Computed values

optB88-vdW//rev-vdW-DF2 predicts that the elementary step CHC(O)O* + * → CC(O)O* + H* on Rh(100) (remark: the same calculation in rev-vdW-DF2 missed its lab check) has a forward activation barrier from the adsorbed reactant of 0.84 eV. rev-vdW-DF2 predicts that the reaction Ru(Me-amd)2(CO)2* → Ru(Me-amd)2(CO)* + CO* on Ru(0001) precovered with 10.1 H per nm² (1.59 nm² cell, Me-amd: N,N'-dimethylacetamidinate) (remark: this method missed its lab check on clean surfaces' barriers; the search may have missed a lower arrangement of the layer) has a forward activation barrier from the adsorbed reactant of 0.41 eV and an apparent activation energy relative to the gas-phase reactant of -3.23 eV.